Calculated properties

VOSe (Cmmm); PBE; N(E) within ~0.2 eV of EF: 0.426 states/eV per atom; spin polarisation of the electronic states near the Fermi level: 76.54 %; maximum local spin moment: 1.413 μB
W4S3Se5 (Cm), Cm order with 45% unlike pairs; r²SCAN+D3(BJ); heat of formation: -0.7 eV per atom
Li2BiSbO6 (P4/m); MACE-MPA-0 (machine-learned potential); Voigt–Reuss–Hill shear modulus: 57.86 GPa; aggregate Young's modulus Y (VRH): 150.2 GPa; elastic stiffness coefficient c11: 180.3 GPa; elastic stiffness coefficient c12: 125.8 GPa; elastic stiffness coefficient c13: 48.62 GPa; elastic stiffness coefficient c33: 311.2 GPa
tetragonal perovskite BaTiO3, (001) plane strained biaxially by +1.5%; LDA; mean clamped-ion dielectric constant: 6.075; direction-averaged n(0): 2.465; birefringence (ne − no): -0.193 [measured: unstrained BaTiO3 (P4mm): electronic permittivity = 5.76 (square of refractive index), refractive index = 2.365 (at 546 nm), size of the birefringence = 0.064 (single crystal, at 600 nm)]
ordered WSe1.5Te0.5 (No. 156); HSE06; calculated Eg: 1.2 eV
NaTl2Bi (No. 225); SevenNet-0 (machine-learned potential); lowest optical phonon frequency at Γ (imaginary shown as negative): 37.49 cm⁻¹
ordered Hf0.5Zr0.5N (No. 123), (001) plane strained biaxially by +3%; PBEsol (remark: without LO-TO splitting); highest-frequency Γ mode without LO–TO splitting: 532 cm⁻¹
Fe6SnGe2Si3 (No. 156), uniaxial [0001] strain of +3.6%; PBEsol; magnetic moment: 0.6 μB/atom
RhCo (No. 187), (11-20) plane strained biaxially by +1%; PBE; magnetic moment: 1.3 μB/atom
ordered Ge0.25Si0.75O2 (No. 5), (001) plane strained biaxially by +2%; rigid-ion Morse (force field); mean atomic volume: 15 Å^3/atom
HfTi5N6 (No. 12), (010) plane strained biaxially by +0.8%; LDA; distance from Hf to its farthest first-shell neighbor: 2.174 Å; strain along the (010) plane normal: -0.482 %
K2NiF4-type Sr2TiO4, at a pressure of 15 GPa; PBEsol; cell length a: 3.763 Å; c: 12.16 Å; mass density: 5.536 g/cm³; average nearest-neighbor distance: 2.037 Å; minimum first-shell coordination distance d_min of O: 1.881 Å; distance from O to its farthest first-shell neighbor: 1.957 Å [measured: Sr2TiO4 (I4/mmm) at ambient pressure: density = 4.7 g/cm³; Sr2TiO4 (tetragonal layered perovskite, I4/mmm) at ambient pressure: a = 3.876, c = 12.561 Å (powder, from SrCO3 + TiO(OH)2, annealed 1100 C, X-ray diffraction)]